tetragonal Y2FeCo3Si4 [P-4m2], rhodium substitutional on cobalt (site 2 of 3), 1 in every 12 substituted by HSE06 hybrid DFT -> density of states within about 0.4 eV of the Fermi level 0.268 states/eV per atom
tetragonal Rh2CoAl4 [P4/mmm] by TASK -> density of states within about 0.4 eV of the Fermi level 0.406 states/eV per atom
tetragonal Ti4N3 (100) [I4/mmm], 6.3-Å-thick slab by r2SCAN meta-GGA -> surface energy 1.63 J/m2
rhombohedral AISe [R-3m], arsenic substitutional on indium, 1 in every 7 substituted by HSE06 hybrid DFT (remark: doubtful: it includes the strain energy of another functional's geometry) -> substitution energy 1.15 eV
tetragonal MnCoGa (110) [I4mm], 4.2-Å-thick slab by r2SCAN meta-GGA -> density of states within about 0.2 eV of the Fermi level 0.381 states/eV per atom, spin polarisation near the Fermi level 20.12 %, largest spin moment on one atom 3.735 μB
tetragonal ScRh2Si (100) [I4/mmm], 4.1-Å-thick slab by GGA-PBEsol -> work function 3.81 eV
cubic Sr4Po3S [Pm-3m] by RS-DDH -> calculated band gap 2.73 eV
monoclinic MgCu5 [C2/m] by PET-MAD-S 1.6 (machine-learned potential) -> volume 12.5 Å³/atom